MgOF (#12) / DFT (PBEsol) / static permittivity: 8.3
ZnSc<sub>3</sub>O (#221) / MS0 / density of states within about 0.4 eV of the Fermi level: 0.449 states/eV per atom
V<sub>2</sub>TiCN<sub>2</sub> (#8) / SevenNet-l3i5 (machine-learned potential) / bulk modulus: 238 GPa
CuNiRuNb (#47) / WC (remark: doubtful: the average over energy may be far from the value at the Fermi level itself, and can even change the other way) / density of states within about 0.2 eV of the Fermi level: 0.270 states/eV per atom
C40 CrSi<sub>2</sub> (#180) / HSE06 hybrid DFT / calculated smallest direct gap: 1.471 eV [experiment: smallest direct gap 0.67 eV (optical absorption)]
Sc<sub>2</sub>La<sub>4</sub>O<sub>9</sub> (#164), lattice parameters set to La<sub>4</sub>Y<sub>2</sub>O<sub>9</sub> values / DD-RSH-CAM / calculated band gap: 5.97 eV
Nb2Mo4CuPt (Pmmm) / PET-OMat-S (machine-learned potential) / bulk modulus: 207 GPa
KRbAs<sub>2</sub>F<sub>8</sub> (#5) / HSE06 hybrid DFT (remark: doubtful: it includes the strain energy of another functional's geometry) / energy of mixing from KAsF4 and RbAsF4 in the C2 structure: 0.216 meV/atom